First-principles data

Al5AsSb4 (space group Imm2, orthorhombic)
functional: PBEsol
computed energy gap: 0.91 eV